Computed values

formula & symmetry & system & method & result \\
\hline
α-sodium trioxovanadate(V) & - & (001) surface plane, 11.2 Å thick film & LDA & electron affinity (EA) 4.34 eV \\
rhombohedral KNbO3 & R3m & Ca substituting for K, 1 in 7 & vdW-DF & calculated widest gap in the density of states around E$_{F}$ 1.716 eV; calculated HOMO-LUMO gap 0.000 eV \\
Ta$_{2}$NbC$_{3}$(10$\bar{1}$0) slab & P$\bar{3}$m1 & 10.9 Å thick film & GGA-PBEsol & average nearest-neighbor distance 2.114 Å; distance between the top and bottom atomic planes of the slab 9.676 Å; min. internuclear distance 2.014 Å \\
Ba3SrF4Cl4 & I4mm & - & GGA-PBE & incompressibility 41 GPa \\